[PBEsol ΔSCF on r2SCAN+rVV10 geometries] clean amorphous InGaZnO₄, Ta atom (in C8H24N4Ta; bonded to 4 N, and to O of the surface) of the adsorbed product of the step Ta(NMe2)5 → Ta(NMe2)4* + NMe2*, coverage 0.86 per nm² (remark: not checked against measurements; one small patch, and a learned potential made the glass; the product may have lower forms; less sure for a transition metal in a compound): core-level Ta 4f7/2 binding-energy shift (relative to Ta bonded to 5 N in gaseous Ta(NMe2)5) = 1.29 eV
[PBEsol ΔSCF on r2SCAN+rVV10 geometries] distorted, bare (100) slab of cubic TaN, surface Ta atom (bonded to H and 4 N, and to Si of the adsorbate; 0.5 Å below the adsorbate-free surface's top heavy atom; one of 2 alike) beside reacted trisilylamine (split into SiH2 (on N and Ta), 3 × H (on Ta) and H4NSi2 (on N and Ta)), coverage 0.65 per nm² (remark: its lab check passed, but had no case like this; the thin slab distorts; the surface is metastable, as it has a lower form; the slab is probably too thin, so it may be 0.4 eV off; other products may be lower): XPS chemical shift of Ta 4f7/2 from the substrate component = -0.83 eV
[PBEsol ΔSCF on r2SCAN+rVV10 geometries] Ir(111), with a quarter layer of O in fcc hollows (2×2), Ta atom (bonded to 5 Cl, and to O of the surface) of intact adsorbed TaCl5, coverage 0.98 per nm² (remark: not checked against measurements; at best metastable, as a reacted form is lower; a bond of the surface opens; less sure for a transition metal in a compound): Ta 4f7/2 binding energy shift relative to Ta bonded to 5 Cl in gas-phase TaCl₅, with the work function of the adsorbate-free surface added = -3.07 eV
[r2SCAN ΔSCF on r2SCAN+rVV10 geometries] pristine Ru(0001), Ta atom (bonded to 5 F, and to Ru of the surface) of intact adsorbed TaF5, coverage 0.99 per nm² (remark: not checked against measurements; less sure for a transition metal in a compound): Ta 4f7/2 binding energy shift relative to Ta bonded to 5 F in gas-phase TaF₅, with the work function of the adsorbate-free surface added = -5.17 eV, tantalum 4f7/2 chemical shift (initial-state part, relative to tantalum bonded to 5 F in TaF₅ vapour, after adding the work function of the surface without adsorbates) = -1.08 eV, relaxation contribution to the Ta 4f7/2 chemical shift relative to Ta bonded to 5 F in the free TaF₅ molecule, after addition of the adsorbate-free substrate's work function = -4.09 eV
[r2SCAN ΔSCF on r2SCAN+rVV10 geometries] hydroxylated α-Al2O3(0001), with 15.3 bridging OH per nm², Ta atom (bonded to 5 F, and to O of the surface) of intact adsorbed TaF5, coverage 0.73 per nm² (remark: not checked against measurements; a bond of the surface opens; less sure, as electrons probably drifted into a level that the hole pulls down; less sure for a transition metal in a compound): Ta 4f7/2 binding energy shift relative to Ta bonded to 5 F in gas-phase TaF₅ = -3.23 eV, final-state component ΔE_final of the Ta 4f7/2 shift from Ta bonded to 5 F in TaF₅ gas = -1.66 eV
[PBEsol ΔSCF on r2SCAN+rVV10 geometries] bare Mo(110), Ta atom (in Cl3Ta; bonded to 3 Cl, and to 4 Mo of the surface) of reacted TaCl5 (split into Cl3Ta (on Mo) and 2 × Cl (on Mo)), coverage 0.89 per nm² (remark: not checked against measurements; other products may be lower; less sure for a transition metal in a compound): Ta 4f7/2 binding energy shift relative to Ta bonded to 5 Cl in gas-phase TaCl₅, with the work function of the adsorbate-free surface added = -5.10 eV
[PBEsol ΔSCF on r2SCAN+rVV10 geometries] bare Si(100) slab with p(2×2) dimer buckling, Ta atom (bonded to 5 Cl, and to Si of the surface) of intact adsorbed TaCl5, coverage 0.85 per nm² (remark: not checked against measurements; partly dissociated, with a bond stretched by over 18%; at best metastable, as a reacted form is lower; less sure, as electrons probably drifted into a level that the hole pulls down; less sure for a transition metal in a compound): Ta 4f7/2 binding energy shift relative to Ta bonded to 5 Cl in gas-phase TaCl₅ = -3.08 eV
[PBEsol ΔSCF on r2SCAN+rVV10 geometries] (101) surface of α-cristobalite SiO₂ with a single-silanol density of 4.9 nm⁻², Ta atom (in C10H29N4Ta; bonded to 4 N, and to O of the surface) of reacted Ta(NtBu)(NMe2)3 (turned into C10H29N4Ta (with H2 from the slab, on O)), coverage 0.61 per nm² (remark: not checked against measurements; other products may be lower; less sure for a transition metal in a compound): core-level Ta 4f7/2 binding-energy shift (relative to Ta bonded to 4 N in gaseous Ta(NtBu)(NMe2)3) = 1.43 eV
[HSE06 ΔSCF on r2SCAN+rVV10 geometries] a-HfO₂ (6.7 OH/nm²), Ta atom (bonded to 5 Cl, and to O of the surface) of intact adsorbed TaCl5, coverage 0.84 per nm² (remark: not checked against measurements; one small patch, and a learned potential made the glass; a bond of the surface opens; less sure for a transition metal in a compound): Ta 4f7/2 binding energy shift relative to Ta bonded to 5 Cl in gas-phase TaCl₅ = -2.59 eV
[HSE06 ΔSCF on r2SCAN+rVV10 geometries] gaseous pentakis(dimethylamido)tantalum (Ta(NMe2)5), Ta atom (bonded to 5 N), isolated molecule (remark: its lab check passed, but lacked some of these elements; less sure for a transition metal in a compound): Ta 4f7/2 binding energy shift relative to Ta bonded to 5 Cl in gas-phase TaCl₅ = -4.51 eV
[RPBE ΔSCF on r2SCAN+rVV10 geometries] bare C54-TiSi2(001), Ta atom (bonded to 5 Cl, and to 2 Si and 2 Ti of the surface) of intact adsorbed TaCl5, coverage 0.64 per nm² (remark: not checked against measurements; the thin slab distorts; the surface is metastable, as it has a lower form; at best metastable, as a reacted form is lower; less sure for a transition metal in a compound): Ta 4f7/2 binding energy shift relative to Ta bonded to 5 Cl in gas-phase TaCl₅, with the work function of the adsorbate-free surface added = -6.15 eV
[r2SCAN ΔSCF on r2SCAN+rVV10 geometries] pristine W(110), Ta atom (in C8H24N4Ta; bonded to 4 N, and to 2 W of the surface) of reacted Ta(NMe2)5 (split into C8H24N4Ta (on W) and C2H6N (on W)), coverage 0.88 per nm² (remark: not checked against measurements; other products may be lower; less sure for a transition metal in a compound): core-level Ta 4f7/2 binding-energy shift (relative to Ta bonded to 5 N in gaseous Ta(NMe2)5, after adding the adsorbate-free surface's work function) = -1.00 eV, initial-state part of the Ta 4f7/2 shift (relative to Ta bonded to 5 N in gaseous Ta(NMe2)5, after adding the adsorbate-free surface's work function) = 1.68 eV, final-state (screening) part of the Ta 4f7/2 shift (relative to Ta bonded to 5 N in gaseous Ta(NMe2)5, after adding the adsorbate-free surface's work function) = -2.68 eV